compound, space group, case, functional, substitution energy [eV]
HfWSi, Pnma, "Bi substituting for Si, 1 in 8", HSE06, 3.84